DFT results

1. tetragonal KNaAuAsO4 in No. 82: SevenNet-0 (machine-learned potential) volume per atom 16.3 Å³/atom
2. rhombohedral Zr3NbRu in No. 160: PET-OMAD-S (machine-learned potential) bulk elastic modulus 121 GPa
3. monoclinic Ge2Sb2SeTe4 in No. 8, (010) face, 5.9 Å film: HSEsol (remark: doubtful: it includes the strain energy of another functional's geometry) E_surf 0.09 J/m2
4. orthorhombic Al2Co2Ni2CuAg in No. 65: MACE-MPA-0 (machine-learned potential) volume per atom 12.4 Å³/atom
5. Ca2CdI6 in P-31m, neutral I vacancy, 27-atom cell, from the pure elements: r2SCAN+D3(BJ)-ATM (remark: doubtful: it includes the strain energy of another functional's geometry) formation enthalpy 3.55 eV
6. tetragonal K2NiO2 in No. 139, (110) face, 5.5 Å film: r2SCAN meta-GGA E_surf 0.24 J/m2
7. PuOsB4 in Cmmm, Co substituting for Os, 1 in 4: PET-OMat-S (machine-learned potential) (remark: not the ground state) energy of substitution -0.15 eV
8. tetragonal BaPr2ZnO5 in No. 140: GGA-PBEsol lattice parameter a 6.666 Å, c-axis lattice parameter 11.49 Å
9. epsilon-GaSe, Ti(Ga) defect (site 1 of 2), 1 in 16: GGA-PBEsol calculated gap between the highest occupied and lowest unoccupied levels 0.000 eV
10. tetragonal Ba2Ca2PBiO in No. 107, K(Ba) defect (6-fold site), 1 in 10: r2SCAN+SOC (remark: doubtful: it includes the strain energy of another functional's geometry) energy of substitution 1.50 eV
11. orthorhombic Mg2MnO3 in No. 71, Al(Mn) defect, 1 in 6: r2SCAN meta-GGA (remark: doubtful: the moment doesn't fit the electron count, so bands are partly filled on this k-mesh) total spin moment ms of the cell 4.201 μB, maximum site-projected spin moment 4.295 μB
12. tetragonal Co8Al in No. 139: PBEsol+DMFT largest screened d-shell local moment in the paramagnetic phase 0.778 μB, maximum short-time (τ = 0) d-shell moment 1.599 μB, quasi-particle mass in units of the bare band mass 2.241
13. rhombohedral Cd2Hg3S2Te3 in No. 160, (11-20) face, 6.6 Å film: SCAN+rVV10 (remark: doubtful: it includes the strain energy of another functional's geometry) E_surf 0.29 J/m2
14. orthorhombic Mg2Pd5Al in No. 55: EAM (force field) (remark: doubtful: it relaxed to a cell whose proportions differ from the given one's by over 8%) wavenumber of the lowest-lying optical phonon at the Brillouin zone centre (negative if imaginary) 39.66 cm^-1
15. orthorhombic VCr3Al5 in No. 44: DFT-LDA spin polarization near EF -4.49 %, maximum site-projected spin moment 1.108 μB
16. tetragonal Fe3Co4Si in No. 139, neutral V(Co) defect, 32-atom cell, from the pure elements: r2SCAN+rVV10 (remark: doubtful: it includes the strain energy of another functional's geometry) formation enthalpy 1.82 eV
17. Y-124 (Ba2YCu4O8), Li(Cu) defect (site 1 of 2), 12.5% Li: AM05 density of electronic states g(E) within roughly 0.4 eV on either side of the Fermi level 0.339 states/eV per atom
18. AuSn2Sb in R-3m: PET-OMat-S (machine-learned potential) elastic stiffness coefficient c44 41.77 GPa, Poisson's ratio νH in the Hill approximation 0.299, polycrystalline longitudinal sound velocity 3.215 km/s, polycrystalline transverse sound velocity 1.722 km/s, elastic-constant Debye temperature TD 192.0 K
19. tetragonal La2ZrPd9 in No. 123, neutral Pd(i) defect, 24-atom cell, from the pure elements: MACE-MPA-0 (machine-learned potential) formation enthalpy 1.79 eV
20. Pd2Sn4Sb in R-3m, neutral Sn vacancy (4-fold site), 28-atom cell: HISS density of electronic states g(E) within roughly 0.4 eV on either side of the Fermi level 0.377 states/eV per atom
21. tetragonal LaTa2Ir2 in No. 139, neutral Ir(Ta) defect, 25-atom cell: r2SCAN meta-GGA density of electronic states g(E) within roughly 0.4 eV on either side of the Fermi level 0.661 states/eV per atom
22. tetragonal Ta10Ge5Si in No. 97, Ga(Ge) defect (9-fold site), 20% Ga: GGA-PBEsol density of electronic states g(E) within roughly 0.4 eV on either side of the Fermi level 0.317 states/eV per atom
23. tetragonal SrAg3Ga in No. 107, neutral Ga(i) defect, 25-atom cell, from the pure elements: BEEF-vdW (remark: doubtful: it includes the strain energy of another functional's geometry) formation enthalpy 0.88 eV
24. orthorhombic NbTi5Si6 in No. 71: optB88-vdW density of electronic states g(E) within roughly 0.4 eV on either side of the Fermi level 0.601 states/eV per atom
25. orthorhombic Ir3Co in No. 47: GGA-PBEsol density of electronic states g(E) within roughly 0.4 eV on either side of the Fermi level 1.120 states/eV per atom, spin polarization near EF -6.53 %, maximum site-projected spin moment 1.197 μB
26. antiperovskite Ni3InN, P(N) defect, 14.3% P: GGA-PBEsol density of electronic states g(E) within roughly 0.4 eV on either side of the Fermi level 0.467 states/eV per atom
27. tetragonal Cr2As in No. 129, (100) face, 10.5 Å film: GGA-PBEsol (remark: doubtful) density of electronic states g(E) within roughly 0.2 eV on either side of the Fermi level 0.821 states/eV per atom, spin polarization near EF -8.82 %, maximum site-projected spin moment 2.989 μB
28. orthorhombic CoZnSnO4 in No. 74: PBEsol+DMFT largest screened d-shell local moment in the paramagnetic phase 2.864 μB, maximum short-time (τ = 0) d-shell moment 2.889 μB
29. MgTi3O6 in R-3: HISS calculated VBM–CBM gap 1.24 eV
30. monoclinic SrZn2F6 in No. 12, (010) face, 8.0 Å film: HISS calculated VBM–CBM gap 7.80 eV
31. BaYIn2 in P4/mmm, neutral Ba vacancy, 32-atom cell: r2SCAN+SOC density of electronic states g(E) within roughly 0.4 eV on either side of the Fermi level 0.600 states/eV per atom
32. monoclinic CrAs2 in No. 12, (100) face, 15.3 Å film: GGA-PBEsol net spin moment 0.13 μ_B/atom